In2GaAl3As6 [P1, No. 1], Tl(Al) (site 2 of 3), 1 in 12 by DFT-PBEsol → energy of substitution 1.30 eV
Mn5Si3-type Zr5Si3, Cd(Zr) (15-fold site), 1 in 20 by r2SCAN+SOC (remark: doubtful: it includes the strain energy of another functional's geometry) → energy of substitution 2.02 eV